{"compound": "HfCdAg2S2Te2", "space_group": "#42", "method": "PBEsol", "V/N [Å³/atom]": 27.5}
{"compound": "Nb2ZrSi6", "space_group": "#21", "method": "PET-MAD-S 1.6 (machine-learned potential)", "V/N [Å³/atom]": 15.1}
{"compound": "Ge4SnSi2C", "space_group": "#6", "method": "MACE-MPA-0 (machine-learned potential)", "remark": "doubtful: it relaxed to a cell whose proportions differ from the given one's by over 8%", "V/N [Å³/atom]": 20.3}
{"compound": "Fe2AlGa3O8", "space_group": "R-3m", "method": "MACE-MPA-0 (machine-learned potential)", "remark": "not the ground state", "V/N [Å³/atom]": 10.9}
{"compound": "In3AgAs2Te2", "space_group": "#115", "method": "LDA", "V/N [Å³/atom]": 29.7}
{"compound": "Rh7Ti", "space_group": "#225", "method": "GFN1-xTB (tight binding)", "V/N [Å³/atom]": 14.2}
{"compound": "IrRuTi4Si4", "space_group": "#12", "method": "PBEsol", "V/N [Å³/atom]": 14.5}
{"compound": "CaSr3Se8", "space_group": "#3", "method": "PBEsol", "V/N [Å³/atom]": 27.2}
{"compound": "MoWO6", "space_group": "#160", "system": "+2% uniaxial strain along [0001]", "method": "PET-MAD-S 1.6 (machine-learned potential)", "V/N [Å³/atom]": 14.3}
{"compound": "Zn4As2IBr", "space_group": "#82", "method": "rev-vdW-DF2", "V/N [Å³/atom]": 26.6}
{"compound": "Cd3SnSSe3", "space_group": "#160", "system": "at 0.5 GPa", "method": "rev-vdW-DF2", "V/N [Å³/atom]": 23.8}
{"compound": "Sn2SSe", "space_group": "#12", "method": "PBEsol", "V/N [Å³/atom]": 25.0}
{"compound": "Ta3Ir4Cu", "space_group": "Pmmm", "method": "SG4", "V/N [Å³/atom]": 15.0}
{"compound": "HgBeS2", "space_group": "#8", "system": "-0.75% biaxial strain in the (001) plane", "method": "PET-OMat-S (machine-learned potential)", "V/N [Å³/atom]": 19.5}
{"compound": "SrFeCoSi2", "space_group": "I-4m2", "system": "+1.5% biaxial strain in the (001) plane", "method": "HSE06", "V/N [Å³/atom]": 17.0}
{"compound": "ZrTiCN", "space_group": "#160", "method": "OFR2", "V/N [Å³/atom]": 11.1}
{"compound": "FeCrTi2", "space_group": "#225", "method": "MACE-MPA-0 (machine-learned potential)", "V/N [Å³/atom]": 13.3}
{"compound": "Ti4GeC2Sb", "space_group": "P-6m2", "method": "optB88-vdW", "V/N [Å³/atom]": 14.3}
{"compound": "AgCu2PS4", "space_group": "Pmn21", "method": "r2SCAN", "V/N [Å³/atom]": 18.5}
{"compound": "NiRaBr6", "space_group": "#166", "method": "PBEsol", "V/N [Å³/atom]": 28.0}
{"compound": "LaAlSe2", "space_group": "P21/m", "method": "LDA", "V/N [Å³/atom]": 23.1}
{"compound": "InCd2KSe4", "space_group": "#121", "method": "r2SCAN", "V/N [Å³/atom]": 30.8}
{"compound": "Cd3Mg3Se5Te", "space_group": "#156", "method": "vdW-DF3-opt1", "V/N [Å³/atom]": 28.3}
{"compound": "CaLaAl2Si2", "space_group": "P-3m1", "method": "WC", "V/N [Å³/atom]": 22.1}